Calculated properties

When a vacant Pd site (Va_{Pd}) in cubic intermetallic PdAl (space group P2_13) is calculated with DFT (r2SCAN) (remark: this method missed its lab check on diffusion in compounds), the E_mig is 1.99 eV and the activation energy for diffusion (formation + migration), stoichiometric crystal at 300 °C is 3.64 eV.

We ran DFT (r2SCAN) on migration of the K interstitial in monoclinic hafnium oxide (path: the lowest for long-range travel along one line, charge +1) (remark: not checked against measurements) and found that its E_mig is 2.25 eV.

We ran RPBE on the Nb self-interstitial (Nb_{i}) in hexagonal NbSi2 (niobium disilicide) (space group P6_222) (remark: the same calculation in r2SCAN missed its lab check on diffusion in compounds; a lower path may exist) and found that its basal-plane migration energy is 1.02 eV and its basal-plane diffusion activation energy Q, E_f + Em, stoichiometric composition at 300 °C is 6.68 eV.

When Rh vacancy diffusion in face-centered cubic rhodium (path: a nearest-neighbour hop) is calculated with RPBE, the E_mig is 1.73 eV.

When vacancy-assisted Cu migration in cubic NiAl (nickel monoaluminide) (space group Pm-3m) (on the Al sublattice, in a pair with one Al vacancy) is calculated with RPBE on r2SCAN geometries (remark: not checked against measurements; activation energies built on it missed their lab check), the migration barrier in all three dimensions is 2.07 eV and the peak energy of the highest impurity–vacancy exchange step, measured from the most strongly bound impurity–vacancy pair is 2.07 eV.

We ran PBEsol on r2SCAN geometries on vacancy-assisted Si migration in cubic TiN (titanium nitride) (space group Fm-3m) (on the N sublattice, in a pair with one N vacancy) (remark: not checked against measurements; activation energies built on it missed their lab check) and found that its migration barrier in all three dimensions is 2.64 eV and its peak energy of the highest impurity–vacancy exchange step, measured from the most strongly bound impurity–vacancy pair is 2.60 eV.

When migration of the Al interstitial in hexagonal gallium nitride (path: the lowest for long-range travel within one plane, charge +1) is calculated with hybrid DFT (HSE06) (remark: not checked against measurements), the E_mig is 1.43 eV.

We ran RPBE on V_LaV_Si in tetragonal LaSi2 (lanthanum disilicide) (space group I4_1/amd) (remark: the same calculation in r2SCAN missed its lab check on diffusion in compounds; a lower path may exist) and found that its basal-plane migration energy is 1.75 eV, its basal-plane diffusion activation energy Q, E_f + Em, stoichiometric composition at 300 °C is 3.16 eV, its Em along c is 1.75 eV and its activation energy for diffusion along c (formation + migration), stoichiometric crystal at 300 °C is 3.16 eV.

We ran DFT-PBEsol on vacancy-assisted diffusion of substitutional Sb on Si sites in diamond cubic silicon (path: the lowest for long-range travel, charge -1) and found that its E_mig is 0.93 eV.

We ran RPBE on an adsorbed Ir atom on fcc-Ir(111) (larger supercell (150 sites), unreconstructed surface) (remark: the same calculation in r2SCAN missed its lab check) and found that its energy barrier to migration is 0.37 eV.

We ran DFT-PBEsol on diffusion of the Al self-interstitial in bulk CsCl-type RuAl (remark: not checked against measurements; the defect's lowest form includes an antisite, and might come apart; a path might leave an antisite behind) and found that its E_mig is 0.33 eV.

We ran DFT (r2SCAN) on diffusion of the Si vacancy along the metastable form of the coincidence interface of Si-terminated NiSi2(111) with N-terminated TiN(111) (commensurate 7:12 interface supercell, rotated 10.9°, TiN strained -2.8%/-2.8%) (remark: this method missed its lab check; an idealized interface; the clean interface may be only metastable) and found that its migration barrier along [-101] is 1.98 eV, its migration barrier along [1-21] is 1.98 eV, its lowest activation energy for migration along the boundary minus that in the bulk is 0.59 eV and its migration barrier in the easiest direction minus the bulk's, plus the segregation energy is 0.57 eV.

We ran hybrid DFT (HSE06) on migration of the Zn interstitial in sapphire (alumina) (path: the lowest for long-range travel, charge +2) (remark: not checked against measurements) and found that its E_mig is 2.23 eV.

We ran RPBE on Cu divacancy in Cu (space group Fm-3m) (remark: the same calculation in r2SCAN missed its lab check on diffusion in compounds, but not in pure metals) and found that its E_mig is 0.45 eV and its activation energy of diffusion, formation plus migration is 2.38 eV.

When migration of the Sn interstitial in baddeleyite (zirconia) (path: the lowest for long-range travel along one line, charge +4) is calculated with DD-r2SCAN (remark: not checked against measurements), the E_mig is 2.41 eV, the activation volume for migration (positive when the barrier increases with pressure) is 6.9 Å³, the biaxial strain sensitivity of the activation energy for migration, (001) plane, tension positive is -74 meV/% and the slope of the hopping barrier versus tensile strain for uniaxial loading along [100] is -81 meV/%.

We ran DFT (r2SCAN) on vacancy-assisted diffusion of substitutional Sn on In sites in bixbyite indium oxide (space group Ia-3) (path: the lowest for long-range travel, charge -2) (remark: not checked against measurements) and found that its E_mig is 2.77 eV.